First-principles data

With r2SCAN meta-GGA, we obtain for the platinum palladium telluride PtPdTe4 (P2_1/c, No. 14) an a of 6.678 Å, a lattice parameter b of 6.667 Å, a c of 6.640 Å, a mass per unit volume of 9.123 g/cm3, an average nearest-neighbor distance ⟨dNN⟩ of 2.733 Å and a β (conventional cell) of 90.73 deg. With DFT (PBEsol), we obtain for MgGeNSb (P3m1, No. 156) an a of 3.789 Å, a c of 6.586 Å, a mass per unit volume of 4.719 g/cm3 and an average nearest-neighbor distance ⟨dNN⟩ of 2.121 Å.